Calculated properties

* LiNiGaCl₆ (space group P3̄1c): MACE-MPA-0 (machine-learned potential) (remark: not the ground state; without LO-TO splitting) highest zone-center phonon 293 cm⁻¹
* SnGeSi₆ (space group Pm): DFT-LDA computed smallest direct gap 0.335 eV